r2SCAN gives HfIr2 [C2/m] an interband ε2 (0.5 eV) of 53, an interband ε2 (0.75 eV) of 43, an interband ε2 (1 eV) of 32, an interband ε2 (1.25 eV) of 28, an interband ε2 (1.5 eV) of 26 and an interband ε2 (2 eV) of 22. r2SCAN gives Zr3PtCu2Al3 [P-62m] a states at the Fermi level per eV per atom of its element (Zr 4d) of 0.82, a states at the Fermi level per eV per atom of its element (Pt 5d) of 0.11, a states at the Fermi level per eV per atom of its element (Cu 3d) of 0.15 and a states at the Fermi level per eV per atom of its element (Al 3p) of 0.17. r2SCAN+rVV10 predicts that Na3PaSn2Te6 [C2/m] has a distance to the next valence band of 0.34 eV. r2SCAN+rVV10 gives Cs2AuBr7 [I4/mmm] a field gradient Vzz (Cs) of 0.101 ×10²¹ V/m², a field gradient's asymmetry (Cs) of 0.00, a quadrupole coupling size (Cs) of 0.0084 MHz and a highest NQR line (Cs) of 0.0018 MHz. r2SCAN+rVV10 gives CuP4S3I [Cmce] an electron mass (along c) of 1.4 m_e and an electron mass (along a) of 1.4 m_e. r2SCAN+rVV10 shifted to the HSE06 gap predicts that Ba2GeTe3 [C2/c] has a refractive index at long wavelengths of 2.77, an electronic permittivity of 7.68, a refractive index at 589 nm of 3.18, a birefringence at long wavelengths of 0.280, a birefringence at 589 nm of 0.468 and an onset of direct absorption at 1 per μm of 2.67 eV. r2SCAN predicts that HfTaP [Pnma] has a volume of 16.6 Å³ per atom. r2SCAN predicts that Ba2Pd5Sn4 [Fmmm] has a width of hyperbolic range of 0.00 eV and a mean interband ε2 from 800 to 2500 nm of 29. r2SCAN+rVV10 gives RbTl2CeI8 [P-1] a site moments (Ce) of 0.39 μB. r2SCAN+rVV10 gives SbOSe [C2] an elastic constant (C46) of 1.3 GPa. r2SCAN+rVV10 predicts that RhBi3 [Pnma] has an energy of formation of -0.13 eV per atom. r2SCAN predicts that Pd7InBi2 [I4/mmm] has a states at the Fermi level of 0.27 per eV per atom. r2SCAN predicts that the 119Sn Mössbauer spectrum of SnIr3Te5 [P2/m] has an isomer shift against CaSnO3 or SnO2 (Sn) of 1.99 mm/s, a quadrupole splitting (Sn) of -2.13 mm/s, a field gradient Vzz (Sn) of 25.6 ×10²¹ V/m² and a field gradient's asymmetry (Sn) of 0.09. r2SCAN+rVV10 shifted to the HSE06 gap predicts that RbAgHfTe3 [P21/m] has a refractive index at long wavelengths of 2.96, an electronic permittivity of 8.75, a refractive index at 589 nm of 3.21, a birefringence at long wavelengths of 0.491, a birefringence at 589 nm of 0.620 and an onset of direct absorption at 1 per μm of 1.05 eV. r2SCAN gives YMg5Ag [Cmcm] a wavelength (dip in reflectance) of 430 nm and a reflectance (dip in reflectance) of 67 %. r2SCAN shifted to the HSE06 gap gives beryllium metaphosphate (BeP2O6) [P21/c] a refractive index at long wavelengths of 1.56, an electronic permittivity of 2.43, a refractive index at 589 nm of 1.57, a birefringence at long wavelengths of 0.025, a birefringence at 589 nm of 0.025 and a Abbe number of 93.